DFT results

formula  symmetry  case  functional  remark  specific surface energy [J m⁻²]
Ga3Al2N2Sb3  Cm, monoclinic  (010) face, t_film = 7.7 Å  vdW-DF3-opt2  doubtful: it includes the strain energy of another functional's geometry  0.3
Y3PdAl5  P-62m, hexagonal  (10-10) face, t_film = 6.0 Å  SOGGA  doubtful: it includes the strain energy of another functional's geometry  1.7